Simulation summary

r2SCAN+D4 gives α-hafnium nitride bromide an effective hole mass mh* along the direction of smallest mass of 0.36 m₀, an energy separation between the highest and second-highest valence bands at the VBM k-point of 0.65 eV, a ratio of maximum to minimum in-plane electron effective mass of 1.2 and a smallest principal electron effective mass in the layer plane of 0.32 m₀.

r2SCAN+D4 gives Mo2AsTeSe3 (space group P-3m1) an effective hole mass mh* along the direction of smallest mass of 0.47 m₀, an energy separation between the highest and second-highest valence bands at the VBM k-point of 0.00 eV and an average in-plane hole effective mass of 0.47 m₀.

a calculation of effective masses (r2SCAN on HSE06's structure, without spin-orbit coupling) gives 3R-silver aluminium oxide an effective hole mass mh* along the direction of smallest mass of 1.31 m₀, a mh* along the heaviest direction of 1.51 m₀, an energy separation between the highest and second-highest valence bands at the VBM k-point of 1.61 eV, a smallest splitting between the lowest and next conduction bands near the conduction band minimum of 4.74 eV, a smallest energy separation to the next band among states near the valence band maximum of 1.37 eV and an energy separation between the CBM and the opposite-spin conduction band edge of 0.00 eV.

a calculation of effective masses (r2SCAN on HSE06's structure, without spin-orbit coupling) gives orthorhombic Na₂SiO₃ (disodium metasilicate) (space group Cmc2₁) an effective hole mass mh* along the direction of smallest mass of 3.98 m₀, a mh* along the heaviest direction of 5.55 m₀, an energy separation between the highest and second-highest valence bands at the VBM k-point of 0.00 eV, a smallest splitting between the lowest and next conduction bands near the conduction band minimum of 3.98 eV and a smallest energy separation to the next band among states near the valence band maximum of 0.00 eV.

a calculation of effective masses (r2SCAN on HSE06+D3's structure, without spin-orbit coupling) gives rhombohedral GaGeS (space group R3̄m) an effective hole mass mh* along the direction of smallest mass of 0.26 m₀, an energy separation between the highest and second-highest valence bands at the VBM k-point of 0.00 eV, a smallest splitting between the lowest and next conduction bands near the conduction band minimum of 0.90 eV and a smallest energy separation to the next band among states near the valence band maximum of 0.00 eV.

a calculation of effective masses (r2SCAN on HSE06's structure, without spin-orbit coupling) predicts that orthorhombic SnO (tin(II) oxide) (space group Pbca) has an effective hole mass mh* along the direction of smallest mass of 0.44 m₀, a mh* along the heaviest direction of 3.24 m₀, an energy separation between the highest and second-highest valence bands at the VBM k-point of 0.76 eV, a smallest splitting between the lowest and next conduction bands near the conduction band minimum of 0.26 eV, a smallest energy separation to the next band among states near the valence band maximum of 0.33 eV and an energy separation between the CBM and the opposite-spin conduction band edge of 0.00 eV.

r2SCAN+D4 gives monoclinic Cl₄O₂WZn (space group Cm) an effective hole mass mh* along the direction of smallest mass of 1.07 m₀, a mh* along the heaviest direction of 15.98 m₀, an energy separation between the highest and second-highest valence bands at the VBM k-point of 0.11 eV and an avg. intralayer electron eff. mass of 1.78 m₀.

a calculation of effective masses (r2SCAN on HSE06+D3's structure, without spin-orbit coupling) gives orthorhombic I₂InTl (space group Amm2) an effective hole mass mh* along the direction of smallest mass of 0.41 m₀, a mh* along the heaviest direction of 0.66 m₀, a DOS effective mass md* for holes of 0.76 m₀, an energy separation between the highest and second-highest valence bands at the VBM k-point of 1.05 eV and a smallest energy separation to the next band among states near the valence band maximum of 0.92 eV.

a calculation of effective masses (r2SCAN on HSE06's structure, without spin-orbit coupling) predicts that tetragonal KMgP (space group P4/nmm) has an effective hole mass mh* along the direction of smallest mass of 0.65 m₀, a mh* along the heaviest direction of 13.87 m₀, an energy separation between the highest and second-highest valence bands at the VBM k-point of 0.00 eV, a smallest splitting between the lowest and next conduction bands near the conduction band minimum of 0.19 eV, a smallest energy separation to the next band among states near the valence band maximum of 0.00 eV and a direction-averaged effective mass of electrons or holes, whichever is heavier (r2SCAN) of 0.96 m₀.

a calculation of effective masses (r2SCAN on LDA's structure, without spin-orbit coupling) predicts that cubic N₄WZn₃ (space group P4̄3m) has an effective hole mass mh* along the direction of smallest mass of 1.14 m₀, a mh* along the heaviest direction of 1.14 m₀, a DOS effective mass md* for holes of 2.58 m₀, an energy separation between the highest and second-highest valence bands at the VBM k-point of 1.50 eV, a smallest energy separation to the next band among states near the valence band maximum of 0.97 eV and a larger of the average electron and hole effective masses of 1.14 m₀.

a calculation of effective masses (r2SCAN on HSE06+D3's structure, without spin-orbit coupling) gives HgIn2Se4 (space group P21/m) an effective hole mass mh* along the direction of smallest mass of 0.18 m₀, a mh* along the heaviest direction of 12.58 m₀, an energy separation between the highest and second-highest valence bands at the VBM k-point of 0.28 eV, a smallest splitting between the lowest and next conduction bands near the conduction band minimum of 0.74 eV and a smallest energy separation to the next band among states near the valence band maximum of 0.18 eV.

a calculation of effective masses (r2SCAN on HSE06's structure, without spin-orbit coupling) gives tetragonal BeCN₂ (space group I4̄m2) an effective hole mass mh* along the direction of smallest mass of 0.46 m₀, a mh* along the heaviest direction of 1.34 m₀, an energy separation between the highest and second-highest valence bands at the VBM k-point of 0.00 eV, a minimum vertical separation between the two lowest conduction bands near the CBM (r2SCAN) of 1.97 eV and a smallest energy separation to the next band among states near the valence band maximum of 0.00 eV.

a calculation of effective masses (r2SCAN on HSE06's structure, without spin-orbit coupling) predicts that monoclinic HfO₄Sn (space group P2/c) has an effective hole mass mh* along the direction of smallest mass of 2.41 m₀, a mh* along the heaviest direction of 3.26 m₀, an energy separation between the highest and second-highest valence bands at the VBM k-point of 0.24 eV, a smallest splitting between the lowest and next conduction bands near the conduction band minimum of 1.11 eV and a smallest energy separation to the next band among states near the valence band maximum of 0.00 eV.

a calculation of effective masses (r2SCAN on HSE06+D3's structure, without spin-orbit coupling) gives monoclinic ZrSe₃ (zirconium triselenide) (space group P2₁/m) an effective hole mass mh* along the direction of smallest mass of 0.20 m₀, a mh* along the heaviest direction of 3.18 m₀, a DOS effective mass md* for holes of 1.29 m₀, an energy separation between the highest and second-highest valence bands at the VBM k-point of 0.24 eV and a smallest energy separation to the next band among states near the valence band maximum of 0.17 eV.

a calculation of effective masses (r2SCAN on HSE06+D3's structure, without spin-orbit coupling) gives 2H-stannic sulfide an effective hole mass mh* along the direction of smallest mass of 0.31 m₀, a mh* along the heaviest direction of 4.14 m₀, an energy separation between the highest and second-highest valence bands at the VBM k-point of 0.61 eV, a smallest splitting between the lowest and next conduction bands near the conduction band minimum of 3.14 eV, a smallest energy separation to the next band among states near the valence band maximum of 0.21 eV and an energy separation between the CBM and the opposite-spin conduction band edge of 0.00 eV.

a calculation of effective masses (r2SCAN on HSE06's structure, without spin-orbit coupling) gives trigonal Lu₂O₂Se (lutetium oxyselenide) (space group P3̄m1) an effective hole mass mh* along the direction of smallest mass of 0.51 m₀, a mh* along the heaviest direction of 5.68 m₀, an energy separation between the highest and second-highest valence bands at the VBM k-point of 0.00 eV, a minimum vertical separation between the two lowest conduction bands near the CBM (r2SCAN) of 1.84 eV and a smallest energy separation to the next band among states near the valence band maximum of 0.00 eV.